DFT results

| Crystal | System | Method | Remark | Result |
|---|---|---|---|---|
| a free-standing (001) film of 6 cation layers cut from monoclinic (P21/c) Hf0.5Zr0.5O2 | Hf and Zr in alternate planes, 2×1 cell, bare, doped with 2 La for Hf and 1 O vacancy per 53 Å² cell, dopants in the middle layers | r²SCAN+rVV10 | not checked against measurements | mean change on doping in the bond vectors of cation layer 1, counted from the face with the higher vacuum level before doping 0.23 Å; mean change on doping in the bond vectors of cation layer 2, counted from the face with the higher vacuum level before doping 0.55 Å; mean change on doping in the bond vectors of cation layer 3, counted from the face with the higher vacuum level before doping 0.63 Å; mean change on doping in the bond vectors of cation layer 4, counted from the face with the higher vacuum level before doping 0.20 Å; mean change on doping in the bond vectors of cation layer 5, counted from the face with the higher vacuum level before doping 0.07 Å; mean change on doping in the bond vectors of cation layer 6, counted from the face with the higher vacuum level before doping 0.04 Å |
| a free-standing (001) film of 6 cation layers cut from monoclinic (P21/c) ZrO2 | 2×1 cell, bare, doped with 2 Nd for Zr and 1 O vacancy per 54 Å² cell, dopants in the second cation layer | r²SCAN+rVV10 | not checked against measurements; includes a lasting rearrangement of the host | average change in bond vectors upon doping, cation layer 1 counted from the surface near the dopants 0.74 Å; average change in bond vectors upon doping, cation layer 2 counted from the surface near the dopants 0.49 Å; average change in bond vectors upon doping, cation layer 3 counted from the surface near the dopants 0.11 Å; average change in bond vectors upon doping, cation layer 4 counted from the surface near the dopants 0.04 Å; average change in bond vectors upon doping, cation layer 5 counted from the surface near the dopants 0.01 Å; average change in bond vectors upon doping, cation layer 6 counted from the surface near the dopants 0.01 Å |
| substrate-free HfO₂ film with a thickness of 6 cation layers, cut parallel to the (111) plane of the polar Pca21 crystal | polar axis c, with 1 × (OH⁻ added on the positive face and H⁺ added on the negative face), doped with 2 Y for Hf and 1 O vacancy per 45 Å² cell, dopants in the outermost cation layer at the polarization's negative face | r²SCAN+rVV10 | not checked against measurements; includes a lasting rearrangement of the host | mean change on doping in the bond vectors of cation layer 1, counted from the polarization's positive face 0.00 Å; mean change on doping in the bond vectors of cation layer 2, counted from the polarization's positive face 0.00 Å; mean change on doping in the bond vectors of cation layer 3, counted from the polarization's positive face 0.01 Å; mean change on doping in the bond vectors of cation layer 4, counted from the polarization's positive face 0.02 Å; mean change on doping in the bond vectors of cation layer 5, counted from the polarization's positive face 0.11 Å; mean change on doping in the bond vectors of cation layer 6, counted from the polarization's positive face 0.65 Å |
| m-ZrO₂ (1̄11) slab in vacuum (P21/c, 6 cation layers) | bare, doped with 2 Lu for Zr and 1 O vacancy per 44 Å² cell, dopants in the outermost cation layer | r²SCAN+rVV10 | not checked against measurements | average change in bond vectors upon doping, cation layer 1 counted from the surface near the dopants 0.41 Å; average change in bond vectors upon doping, cation layer 2 counted from the surface near the dopants 0.07 Å; average change in bond vectors upon doping, cation layer 3 counted from the surface near the dopants 0.02 Å; average change in bond vectors upon doping, cation layer 4 counted from the surface near the dopants 0.01 Å; average change in bond vectors upon doping, cation layer 5 counted from the surface near the dopants 0.00 Å; average change in bond vectors upon doping, cation layer 6 counted from the surface near the dopants 0.00 Å |